DFT results

| compound | case | method | remark | log10 of the uptake rate on TiN(100) over that on SiO2 (150 °C) | log10 of the uptake rate on TiN(100) over that on SiO2 (250 °C) | log10 of the uptake rate on TiN(100) over that on SiO2 (350 °C) |
|---|---|---|---|---|---|---|
| bare TiN(100) against amorphous SiO2 terminated by 4.1 OH per nm² | initial uptake of tricarbonyl(1,3-cyclohexadiene)ruthenium after the inhibitor butylphosphonic acid (100 Pa; a full layer wherever it stays), precursor gas at 10 Pa | transition-state theory on r²SCAN+rVV10 (no better than guessing on published processes) | this method missed its lab check on sticking probabilities; first steps on ideal surfaces, not a film's selectivity; one patch of a glass that a learned potential made; the slab has a lower form; this approach missed its lab check on selectivity; uptake on SiO2 is rough; uptake on TiN(100) may be too low | -80.5 | -65.6 | -55.5 |